3C-CSi (space group F-43m), Li-on-Si substitution (Li_Si), defect conc. 1E20/cm³, zero charge, 3 unpaired e⁻; PBEsol (partly with r²SCAN force constants) + T-matrix and Boltzmann transport (remark: the same calculation in r2SCAN missed its lab check; leaves out scattering by the defect's spin or reorientation; may not be converged in the phonon mesh; the change in the bonds probably reaches beyond the atoms calculated; from a small supercell, whose images affect the defect strongly); reduction of the lattice thermal conductivity at 300 K: 56 %; added thermal resistivity at 300 K: 2.6 m K/kW